Within r²SCAN+rVV10, RbAgPu2Cl8 [P2/m] is found to have a magnetic moment of 0.00 μB/atom.

V2CoTe6 [No. 12] was studied in r²SCAN+rVV10, where its mean Bader atomic volume of cobalt equals 12.0 Å3, its mean Bader atomic volume of vanadium equals 11.4 Å3 and its mean Bader atomic volume of tellurium equals 31.7 Å3.

Within r²SCAN+rVV10, C6H3FeN2O5 [C2/c] is found to have a shear modulus μ of 13.1 GPa, a Young's modulus (Y) of 34.4 GPa, a Poisson coefficient of 0.32, a density of 2.33 g/cm³, a K of 20.3 GPa and an A^U of 16.

Within r²SCAN+U, NpBa3O6 [No. 12] is found to have a V/N of 18.4 Å3/atom.